[DFT-PBEsol] Mg6Zr3Sc5 (space group Amm2, no. 38) (remark: doubtful: the cell and its end members may not have kept one structure): mixing energy relative to Mg3Zr4 and Mg3Sc4 in the I4/mmm structure = -18.47 meV atom⁻¹